DFT results

When hexafluoroacetylacetone (enol) adsorbed on GaN(0001), with OH on three in four of the top Ga atoms and H2O on the rest (coverage 0.95 per nm², intact) is calculated with HSE06-D3//r2SCAN+rVV10 (remark: not checked against measurements; the slab has an unscreened polarization field; the surface is metastable, as it has a lower form; at best metastable, as a reacted form is lower in r2SCAN+rVV10), the adsorption energy, negative when adsorption is favourable is -0.66 eV.

When a defect pair of a Mn interstitial defect and Au at a substitutional site (Mn_i–Au_Si) in diamond cubic elemental silicon in Fd-3m (charge -1, spin 5/2, about C3v symmetry, nucleus: Si with 3 Si at 2.33 to 2.39 Å, 1 Au at 2.43 Å and 1 Mn at 2.76 Å, 2.76 Å from the atom with the most spin, mean of 3 alike) is calculated with HSE06 (remark: sensitive to the k-mesh; rough, as it's sensitive to the k-mesh; the isotropic part lacks core polarization), the ²⁹Si isotropic hyperfine coupling constant is -6.30 MHz and the ²⁹Si anisotropic HFCC A_aniso (A∥ = A_iso + 2A_aniso) is -1.24 MHz.

We ran HISS on C on Si's site near the interface of SiO2 on the polar faces of 4H-SiC (1.7 Å into the amorphous SiO2 from interface 1, the Si face, (0001), of 4H-SiC against SiO2, at a site bonded to 4 O, Fermi level at the VBM of 4H-SiC, against graphite and Si) (remark: one site in one model; not checked against measurements) and found that its formation energy (q = 0) is 6.12 eV.

We ran r2SCAN+rVV10 on initially bare a-Al2O3 with 0.9 HBr adsorbed per nm² (cell area 1.11 nm²) (remark: a rebuilt layer, which a real surface needn't reach; from a provisional projection; one patch of a glass that a learned potential made) and found that its baseline mean ICOHP per surviving O–Al back bond, prior to modification, surface O that goes on to bond 1 added H is -7.38 eV and its avg. ICOHP (O–Al back bonds, intact), after modification, surface O bound to 1 added H is -5.24 eV.